MACE-MPA-0 (machine-learned potential) run on Cd3Se2Te [P3m1], neutral Cd vacancy (site 6 of 6), 36-atom cell, from the pure elements finished: E_f = 2.35 eV
DFT (PBEsol) run on CdZnSSe [P3m1], neutral Cd-on-S antisite defect, vs. pure elements, 36 atoms/cell finished: E_f = 3.93 eV